Relaxed structures from a DFT study of the gas-phase protolysis Ti(OH)Br3 + H2O → Ti(OH)2Br2 + HBr

They can include metastable forms and fragments. Learned potentials proposed many of the starting structures.

A free molecule (3 Br, 1 H, 1 O and 1 Ti atoms, singlet), relaxed in ωB97X-D3(BJ):
6
pbc="F F F"
Ti 0.104 0.265 -0.192
Br -0.496 2.495 0.043
Br -0.438 -0.494 -2.317
Br 2.391 0.017 0.108
O -0.729 -0.701 0.993
H -0.832 -1.582 1.365

The reactants' complex (3 Br, 3 H, 2 O and 1 Ti atoms, singlet), relaxed in ωB97X-D3(BJ):
9
pbc="F F F"
Ti -0.11 0.475 0.164
Br -1.547 1.523 -1.348
Br 2.203 0.596 -0.408
Br -1.015 -1.297 1.512
O -0.094 1.621 1.472
H -0.043 1.736 2.426
O -0.019 -1.242 -1.306
H -0.256 -2.071 -0.865
H 0.882 -1.34 -1.647
